Simulation summary

HSE06 ΔSCF on r²SCAN+rVV10 geometries run on AlN(10-10) (clean surface), Si atom (in C2H7Si; bonded to H and 2 C, and to N of the surface) of reacted SiHMe3 (split into C2H7Si (on Al and N) and CH3 (on Al)), coverage = 1.08/nm2 (remark: not checked against measurements; other products may be lower) finished: core-level Si 2p3/2 binding-energy shift (relative to Si bonded to H and 3 C in gaseous SiHMe3) = 0.18 eV
HSE06 ΔSCF on r²SCAN+rVV10 geometries run on Si(100)-(2×1), with one NH2 and one H on each dimer, and every NH2 on the same side of the row, Si atom (bonded to H and 3 Cl, and to N of the surface) of intact adsorbed SiHCl3, coverage 0.85 per nm² (remark: not checked against measurements) finished: ΔBE(Si 2p3/2) vs. Si bonded to H and 3 Cl in SiHCl3(g) = -2.82 eV
HSE06 ΔSCF on r²SCAN+rVV10 geometries run on OH-terminated amorphous SiO2 (4.1 OH nm⁻²), Si atom (in C4H11O2Si; bonded to 2 O and C, and to O of the surface) of the adsorbed product of the step O-Si(nPr)(OMe)2* + H2O → O-Si(nPr)(OH)(OMe)* + MeOH (earlier: Si(nPr)(OMe)3 binds at O-H and loses OMe as MeOH), coverage = 0.69/nm2 (remark: not checked against measurements; one small patch, and a learned potential made the glass; the surface is metastable, as it has a lower form; the product may have lower forms) finished: core-level Si 2p3/2 binding-energy shift (relative to Si bonded to 3 O and C in gaseous Si(nPr)(OMe)3) = 0.36 eV
RPBE ΔSCF on r²SCAN+rVV10 geometries run on O-covered Ir(111) (0.25 ML, fcc sites, 2×2), Si atom (in C4H12NSi; bonded to N and 2 C, and to O of the surface) of reacted SiMe3(NMe2) (split into C4H12NSi (on Ir and O) and CH3 (on O)), coverage = 0.98/nm2 (remark: not checked against measurements; other products may be lower) finished: core-level Si 2p3/2 binding-energy shift (relative to Si bonded to N and 3 C in gaseous SiMe3(NMe2), after adding the adsorbate-free surface's work function) = 1.34 eV